DFT results

At the harmonic transition-state theory on optB88-vdW//rev-vdW-DF2 level, CCC(C)O(ads) → CCCC(ads) + O(ads) on the Ru(10-11) surface (remark: the same calculation in rev-vdW-DF2 missed its lab check on barriers) shows a log10 kf(200 °C) in s⁻¹ of -0.3, a log10 kf(300 °C) in s⁻¹ of 1.9, a log10 kf(400 °C) in s⁻¹ of 3.4 and a common logarithm of the rate constant of the back reaction in s⁻¹ per site, at 300 °C and unit coverages of -2.2. According to harmonic transition-state theory on RPBE//rev-vdW-DF2, SiH4* + F* → SiH3* + HF* on Mo(110) (7.1 F/nm² precoverage) (1.12 nm² surface supercell) (remark: the layer rearranges into a higher form than its reference, and a lower one may exist; an adsorbed state may be short-lived; it may split as it lands; only an estimate, as no saddle converged) has a log10 of the forward rate coefficient in s⁻¹ per surface site at 200 °C, for unit coverages of the reactants of 0.4, a log10 of the forward rate coefficient in s⁻¹ per surface site at 300 °C, for unit coverages of the reactants of 2.7 and a log10 of the forward rate coefficient in s⁻¹ per surface site at 400 °C, for unit coverages of the reactants of 4.3.